First-principles data

[harmonic transition-state theory on optB88-vdW//rev-vdW-DF2] Al–N(CH₃)₂ bond scission in Al(N(CH₃)₂)3* giving Al(N(CH₃)₂)2* + N(CH₃)₂* on Al-terminated Ni₂Al₃(101̄1) (remark: the same calculation in rev-vdW-DF2 missed its lab check on barriers): log10 of the rate constant of the forward reaction in s⁻¹ at 200 °C = 3.7, log10 of the rate constant of the forward reaction in s⁻¹ at 300 °C = 5.4, log10 of the rate constant of the forward reaction in s⁻¹ at 400 °C = 6.5, log10(k_rev/s⁻¹) at 300 °C, per site at unit coverages = 5.1, log10 of the fraction of gas-phase collisions with the surface that lead to reaction at 300 °C = 0.0
[harmonic transition-state theory on RPBE//rev-vdW-DF2] bond scission in SiH₂CH₃* to give CH₃* and SiH₂* on ZrSi₂(021) with Si termination (axis convention c < a < b) (remark: the barrier may be too low, as DFT didn't follow the whole path; a much lower path may exist): log10 of the rate constant of the forward reaction in s⁻¹ at 200 °C = -7.7, log10 of the rate constant of the forward reaction in s⁻¹ at 300 °C = -4.3, log10 of the rate constant of the forward reaction in s⁻¹ at 400 °C = -1.9, log10(k_rev/s⁻¹) at 300 °C, per site at unit coverages = -4.3
[harmonic transition-state theory on optB88-vdW//rev-vdW-DF2] the reaction SiH3Cl* → SiH2Cl* + H* on Si-terminated C54-TiSi2(111) precovered with 10.3 CH3 per nm², 1.36 nm² cell (remark: the same calculation in rev-vdW-DF2 missed its lab check on clean surfaces' barriers; the surface itself rearranges; the layer rearranges into a lower form than its reference; the layer has a lower arrangement that the search missed; counts from the reactant's rearranged layer; the top may be too high, as its layer is in a higher form than the reactant's; may include a further rebuilding of the surface; the barrier may be too low, as DFT didn't follow the whole path): log10 of the rate constant of the forward reaction in s⁻¹ at 200 °C = -12.4, log10 of the rate constant of the forward reaction in s⁻¹ at 300 °C = -8.4, log10 of the rate constant of the forward reaction in s⁻¹ at 400 °C = -5.6
[harmonic transition-state theory on RPBE//rev-vdW-DF2] reaction Ru(C6H6)(chd)* → Ru(cyclo[CCHCHCHCHCH])(chd)* + H* on Ru(10-15) precovered with 11.8 H per nm², 1.69 nm² cell, chd: 1,3-cyclohexadiene (remark: an adsorbate's ring lies on the surface, and has nearly left its metal; may be too fast, as any rise to the separated fragments isn't counted; the reactant is unbound in this method, so this means little): log10 of the rate constant of the forward reaction in s⁻¹ at 200 °C = 2.5, log10 of the rate constant of the forward reaction in s⁻¹ at 300 °C = 4.5, log10 of the rate constant of the forward reaction in s⁻¹ at 400 °C = 5.8
[harmonic transition-state theory on r2SCAN+rVV10//rev-vdW-DF2] reaction Hf(NH2)CpCl2* → Hf(NH2)CpCl* + Cl* on Hf/N-terminated HfN(100) (remark: the same calculation in rev-vdW-DF2 missed its lab check on barriers): log10 of the rate constant of the forward reaction in s⁻¹ at 200 °C = 9.4, log10 of the rate constant of the forward reaction in s⁻¹ at 300 °C = 10.0, log10 of the rate constant of the forward reaction in s⁻¹ at 400 °C = 10.4
[harmonic transition-state theory on optB88-vdW//rev-vdW-DF2] reaction Ir(EtCp)(cod)* + O* → Ir(cod)* + cyclo[C(CH2CH3)(O)CHCHCHCH]* on Ir(100), cod: 1,5-cyclooctadiene (remark: the same calculation in rev-vdW-DF2 missed its lab check on barriers; the path may rise further; only an estimate, as no saddle converged): log10(k_f/s⁻¹) at 200 °C, per site at unit coverages = 7.8, log10(k_f/s⁻¹) at 300 °C, per site at unit coverages = 8.6, log10(k_f/s⁻¹) at 400 °C, per site at unit coverages = 9.2, log10(k_rev/s⁻¹) at 300 °C, per site at unit coverages = -18.3
[harmonic transition-state theory on RPBE//rev-vdW-DF2] the reaction Ru(CO)4* → Ru(CO)3* + CO* on Al/Ru-terminated RuAl(110) (remark: a bond is so stretched that an adsorbate may be little more than its pieces; a ligand is bound by another atom than usual; the barrier may be far too high, as the path may not begin at the reactant's lowest pose; it probably has a faster way to split; the saddle is mainly another motion than the bond's breaking; further bonds break past the saddle): log10 of the rate constant of the forward reaction in s⁻¹ at 200 °C = 12.9, log10 of the rate constant of the forward reaction in s⁻¹ at 300 °C = 13.1, log10 of the rate constant of the forward reaction in s⁻¹ at 400 °C = 13.1
[harmonic transition-state theory on optB88-vdW//rev-vdW-DF2] reaction Rh(hfac)(CO)2* + O* → Rh(CF3C(O)CC(CF3)O)(CO)2* + OH* on Rh(111) precovered with 7.6 O per nm², 1.57 nm² cell, hfac: hexafluoroacetylacetonate (remark: the same calculation in rev-vdW-DF2 missed its lab check on clean surfaces' barriers; the layer rearranges into a higher form than its reference, and a lower one may exist; the layer has a lower arrangement that the search missed; the barrier may be too high, as the path starts above the reactants' lowest state; the search may have missed a lower arrangement of the layer; may be too fast, as any rise to the separated fragments isn't counted): log10(k_f/s⁻¹) at 200 °C, per site at unit coverages = -14.3, log10(k_f/s⁻¹) at 300 °C, per site at unit coverages = -9.6, log10(k_f/s⁻¹) at 400 °C, per site at unit coverages = -6.3